## MoMnLaCaO6 [Pc]
r²SCAN+U results
stiffness coefficient c44: 78.7 GPa
stiffness coefficient c55: 64.3 GPa
stiffness coefficient c66: 58.7 GPa
stiffness coefficient c15: 9.4 GPa
stiffness coefficient c25: -4.1 GPa
stiffness coefficient c35: 6.8 GPa

## Mo4W4V [Fmmm]
r²SCAN results
stiffness coefficient c44: 122 GPa
stiffness coefficient c55: 167 GPa
stiffness coefficient c66: 118 GPa

## ZnPt2MgSr [I-4m2]
r²SCAN results
stiffness coefficient c11: 116 GPa
stiffness coefficient c12: 57.3 GPa
stiffness coefficient c13: 77.9 GPa
stiffness coefficient c33: 138 GPa
stiffness coefficient c44: 33.9 GPa
stiffness coefficient c66: 32.6 GPa

## Ir6Ba4O19 [I23]
r²SCAN results
stiffness coefficient c11: 213 GPa
stiffness coefficient c12: 75.5 GPa
stiffness coefficient c44: 38.0 GPa

## RuFe2Nb [F-43m]
r²SCAN results
stiffness coefficient c11: 301 GPa
stiffness coefficient c12: 165 GPa
stiffness coefficient c44: 95.9 GPa

## AlAg2Ca8 [C2/m]
r²SCAN results
remark: elastically unstable
stiffness coefficient c46: 4.8 GPa

## PtPd2Hf [P4/mmm]
r²SCAN results
stiffness coefficient c11: 322 GPa
stiffness coefficient c12: 174 GPa
stiffness coefficient c13: 156 GPa
stiffness coefficient c33: 314 GPa
stiffness coefficient c44: 115 GPa
stiffness coefficient c66: 126 GPa

## AlY6Te5 [C2/m]
r²SCAN+rVV10 results
stiffness coefficient c44: 51.5 GPa
stiffness coefficient c55: 51.5 GPa
stiffness coefficient c66: 36.6 GPa
stiffness coefficient c15: -19.3 GPa
stiffness coefficient c25: 19.6 GPa
stiffness coefficient c35: 0.7 GPa